Simulation summary

r²SCAN gives K3MgF5 (P4/mmm) a heat of formation of -3.29 eV per atom.